First-principles data

- Co3 H4 O9 Si2 (P31m): r2SCAN+U+rVV10 magnetization M 0.00 μB per atom